crystal & case & functional & remark & bond length d(Mo-O) [Å] & min. Mo-Cl bond distance [Å] & longest Mo–Cl bond length [Å] & minimum adsorbate–substrate bond length d(Mo–Rh) [Å] & longest Mo–Rh bond length to the surface [Å] & height relative to the topmost heavy atom of the surface before adsorption [Å] \\
\hline
clean Rh(111) & Mo atom (in Cl2MoO; bonded to O and 2 Cl, and to 2 Rh of the surface) of reacted MoOCl4 (split into Cl2MoO (on Rh) and 2 × Cl (on Rh)), surface concentration Γ = 1.01 nm⁻² & r²SCAN+rVV10 & other products may be lower & 1.74 & 2.27 & 2.35 & 2.31 & 2.65 & 2.1 \\